DFT results

aqueous cleavage of the Si-H bond of Si(NH2)3-H (a cluster model of hydrogen-rich nitride or polysilazane) by OH⁻, associative attack at 1 molar etchant, with 3 more water molecules included explicitly by DLPNO-CCSD(T)/CBS//B3LYP-D4 plus ωB97M-V/SMD solvation (remark: this method missed its lab check; the change with temperature is unreliable) → lg(k/s⁻¹) per bond from Eyring theory at 80 °C and c(etchant) = 1 mol/L 1.1
oxidation of the Ge–Ge bond in the Ge model cluster Ge(GeH3)F2-GeH3 by aqueous H2O2, 3 more waters included explicitly, 1 mol dm⁻³ etchant, oxidation proceeds stepwise by LC-ωPBE-D3(BJ)/SMD//B3LYP-D4 (remark: this method missed its lab check; the change with temperature is unreliable; ωB97M-V's barriers for Ge and SiGe are far above those from measured etch rates) → lg(k/s⁻¹) per bond from Eyring theory at 80 °C and c(etchant) = 1 mol/L -9.5